Simulation summary

trigonal Sc10Ge3Te3 [P31m], As replacing Ge, 1 out of 9 by DFT-HSE06 → substitution energy E_sub -0.7 eV
tetragonal VCo3Ni4 [I4/mmm], (100) surface plane, 5.2 Å thick layer by DFT-PBEsol (remark: doubtful) → net magnetization 0.7 Bohr magnetons per atom
cubic Y2FeGa6 [Fm-3m] by PET-OMat-S (machine-learned potential) → polycrystalline longitudinal elastic wave velocity vl 4.272 km/s, aggregate shear-wave velocity VS 2.152 km/s, ΘD (elastic) 271.7 K
triclinic Pt5Se9Te [P1], Nb replacing Pt (site 5 of 5), 1 out of 10 by DFT-HSE06 (remark: doubtful: it includes the strain energy of another functional's geometry) → substitution energy E_sub -0.3 eV
tetragonal Ca9In4 [I4/m], (101) surface plane, 9.8 Å thick layer by DFT (LDA) → N(E) within ~0.2 eV of EF 0.750 states/eV per atom
orthorhombic CdHg2Zn2Se5 [Imm2], (100) surface plane, 8.3 Å thick layer by vdW-DF2 (remark: doubtful: it includes the strain energy of another functional's geometry) → surface energy per unit area 0.4 J/m2
tetragonal Cs2CuAuCl2Br4 [I4/mmm], (100) surface plane, 3.7 Å thick layer by HSEsol (remark: doubtful: it includes the strain energy of another functional's geometry) → surface energy per unit area 0.1 J/m2
NaAg3S2 [Fd-3m], Ni substituting for Ag, 1 in 12 by DFT-PBEsol → total spin magnetic moment of the cell 1 Bohr magnetons, largest atomic spin magnetic moment 0.623 Bohr magnetons